{"compound": "AgBaSi", "space_group": "#71", "method": "DFT (r2SCAN)", "density of states within about 0.2 eV of the Fermi level [states/eV per atom]": 0.605}
{"compound": "CrW (001) surface", "space_group": "#129", "system": "18.0 Å film", "method": "MS-PBEl", "density of states within about 0.2 eV of the Fermi level [states/eV per atom]": 0.854}
{"compound": "InNp2Pt2 (100) surface", "space_group": "#127", "system": "7.6 Å film", "method": "DFT (r2SCAN)", "remark": "not the ground state", "density of states within about 0.2 eV of the Fermi level [states/eV per atom]": 0.720, "spin polarisation near the Fermi level [%]": 43.50, "largest spin moment on one atom [μB]": 4.038}
{"compound": "InLaPdPt", "system": "(10-10) surface slab, about 8 Å thick", "method": "rMS-RPBEl", "density of states within about 0.2 eV of the Fermi level [states/eV per atom]": 0.577}
{"compound": "Al3NiRh2", "space_group": "#123", "method": "OFR2", "density of states within about 0.2 eV of the Fermi level [states/eV per atom]": 0.417}
{"compound": "Hf2Si (dihafnium silicide)", "space_group": "#189", "system": "(10-10) face, 18.8 Å film", "method": "r²SCAN+SOC", "density of states within about 0.2 eV of the Fermi level [states/eV per atom]": 0.598}
{"compound": "AuLa2Rh2", "space_group": "#127", "method": "hybrid DFT (HSE06)", "density of states within about 0.2 eV of the Fermi level [states/eV per atom]": 0.496}
{"compound": "Au4GaHf", "space_group": "#65", "method": "r²SCAN+SOC", "density of states within about 0.2 eV of the Fermi level [states/eV per atom]": 0.229}
{"compound": "CuMoTi2 (110) surface", "space_group": "#123", "system": "8.9 Å film", "method": "DFT (PBEsol)", "density of states within about 0.2 eV of the Fermi level [states/eV per atom]": 1.029}
{"compound": "GdAu2Si2", "space_group": "I4/mmm", "system": "(100) surface, 8.5 Å film", "method": "BEEF-vdW", "density of states within about 0.2 eV of the Fermi level [states/eV per atom]": 0.871, "spin polarisation near the Fermi level [%]": -34.31, "largest spin moment on one atom [μB]": 6.735}
{"compound": "AlGa2Ta (100) surface", "space_group": "#139", "system": "7.6 Å film", "method": "hybrid DFT (HSE06)", "density of states within about 0.2 eV of the Fermi level [states/eV per atom]": 0.363}
{"compound": "CHf4N3", "space_group": "#164", "method": "r²SCAN+D3(BJ)-ATM", "density of states within about 0.2 eV of the Fermi level [states/eV per atom]": 0.226}
{"compound": "AlPt5 (10-10) surface", "space_group": "#189", "system": "16.6 Å film", "method": "r²SCAN+SOC", "density of states within about 0.2 eV of the Fermi level [states/eV per atom]": 0.881}
{"compound": "AuPdSi2Sr (100) surface", "space_group": "#119", "system": "4.3 Å film", "method": "hybrid DFT (HSE06)", "remark": "doubtful", "density of states within about 0.2 eV of the Fermi level [states/eV per atom]": 0.412}
{"compound": "Ga2Mn3Zn2 (100) surface", "space_group": "#12", "system": "13.4 Å film", "method": "DFT (r2SCAN)", "density of states within about 0.2 eV of the Fermi level [states/eV per atom]": 0.515, "spin polarisation near the Fermi level [%]": -42.16, "largest spin moment on one atom [μB]": 3.633}
{"compound": "CuNb2", "system": "(101) surface slab, about 8 Å thick, with Ni for the outermost Cu", "method": "hybrid DFT (HSE06)", "density of states within about 0.2 eV of the Fermi level [states/eV per atom]": 0.777}
{"compound": "Hf2RuAu6", "space_group": "C2/m", "system": "(001) surface, 18.5 Å film", "method": "MVS", "density of states within about 0.2 eV of the Fermi level [states/eV per atom]": 0.336}
{"compound": "AuPdSn (110) surface", "space_group": "#107", "system": "15.0 Å film", "method": "DFT (LDA)", "density of states within about 0.2 eV of the Fermi level [states/eV per atom]": 0.336}
{"compound": "LaAuInGa2", "space_group": "Imm2", "system": "(100) surface, 8.7 Å film", "method": "DFT (r2SCAN)", "density of states within about 0.2 eV of the Fermi level [states/eV per atom]": 0.592}
{"compound": "La3Fe2B2N3", "space_group": "I4/mmm", "system": "(100) surface, 3.6 Å film", "method": "DFT (PBEsol)", "density of states within about 0.2 eV of the Fermi level [states/eV per atom]": 0.550, "spin polarisation near the Fermi level [%]": -16.55, "largest spin moment on one atom [μB]": 1.907}
{"compound": "CuZnTe2", "space_group": "P3m1", "method": "OFR2", "density of states within about 0.2 eV of the Fermi level [states/eV per atom]": 0.504, "mean Fermi velocity [10⁵ m/s]": 4.529}
{"compound": "Sc3Zn7Ga2", "space_group": "C2/m", "system": "(100) surface, 4.2 Å film", "method": "HSEsol", "remark": "doubtful", "density of states within about 0.2 eV of the Fermi level [states/eV per atom]": 0.438}
{"compound": "AsIn2Pd3 (010) surface", "space_group": "#36", "system": "10.2 Å film", "method": "hybrid DFT (HSE06)", "density of states within about 0.2 eV of the Fermi level [states/eV per atom]": 0.450}
{"compound": "Ir5RhAl6", "space_group": "Cmmm", "system": "(010) surface, 6.3 Å film", "method": "HISS", "remark": "doubtful", "density of states within about 0.2 eV of the Fermi level [states/eV per atom]": 0.312}
{"compound": "AlBaPdZn (11-20) surface", "space_group": "#160", "system": "10.9 Å film", "method": "DFT (PBEsol)", "density of states within about 0.2 eV of the Fermi level [states/eV per atom]": 0.695}
{"compound": "CoSn4 (100) surface", "space_group": "#125", "system": "12.4 Å film", "method": "OFR2", "remark": "doubtful", "density of states within about 0.2 eV of the Fermi level [states/eV per atom]": 0.521}
{"compound": "In2Ni (100) surface", "space_group": "#70", "system": "7.9 Å film", "method": "HSE12", "density of states within about 0.2 eV of the Fermi level [states/eV per atom]": 0.330}
{"compound": "Sc3ZnN", "space_group": "Cmcm", "system": "(110) surface, 12.5 Å film", "method": "DFT (r2SCAN)", "density of states within about 0.2 eV of the Fermi level [states/eV per atom]": 0.827}
{"compound": "CaPd2Sb (110) surface", "space_group": "#62", "system": "7.8 Å film", "method": "r²SCAN+SOC", "density of states within about 0.2 eV of the Fermi level [states/eV per atom]": 0.550}
{"compound": "F4LiV (100) surface", "space_group": "#65", "system": "9.6 Å film", "method": "PBEsol+SOC", "density of states within about 0.2 eV of the Fermi level [states/eV per atom]": 0.681, "largest spin moment on one atom [μB]": 2.069, "largest orbital moment on one atom, in size [μB]": 0.068}
{"compound": "Bi2RhY", "space_group": "#12", "method": "HSE12s", "density of states within about 0.2 eV of the Fermi level [states/eV per atom]": 0.551}
{"compound": "CoNi2Sr", "space_group": "#166", "method": "DFT (PBEsol)", "density of states within about 0.2 eV of the Fermi level [states/eV per atom]": 1.014, "mean Fermi velocity [10⁵ m/s]": 2.529, "spin polarisation near the Fermi level [%]": -46.42, "largest spin moment on one atom [μB]": 1.548}